First-principles data

- Cs2Mg(TeO3)2 (#166): HSE06 computed lowest direct bandgap 5.10 eV
- Sc2FeIr5B2 (P4/mbm): PBE net spin moment 0.4 μB/atom
- MnO (P21/c): r2SCAN+U E_f -1.9 eV/atom; vs measured: MnO (cubic, Fm-3m): formation enthalpy -385 kJ/mol, or -2 eV/atom (298 K)
- Ba2Hg3O4I2 (#12): LDA computed band-gap energy 2.0 eV
- Cs4Sc5S10 (C2/m): r2SCAN S p contribution to the DOS at the Fermi level 94 %
- La2BeCrO6 (#225): r2SCAN max. atomic moment 1.59 μ_B, saturation magnetization 0.00 T
- Rb2PbO3 (#62): r2SCAN E_f -1.3 eV/atom
- low quartz (silica): G0W0 with the Bethe-Salpeter equation (from r2SCAN) lowest direct excitonic transition energy from G₀W₀ and the Bethe–Salpeter equation 8.87 eV, computed electron–hole binding energy counted in the optical gap E_opt 1.19 eV
- NaNiVO5 (P-1): r2SCAN E_f -1.8 eV/atom
- BiMnSe2Br (#166): r2SCAN+rVV10 cell volume per atom 27 A^3/atom
- Ca4Gd3I17 (#1): r2SCAN (remark: the magnetic order is undecided) net spin moment 0.9 μB/atom
- Na3Zr2Sn2N5 (#160): r2SCAN cell volume per atom 15 A^3/atom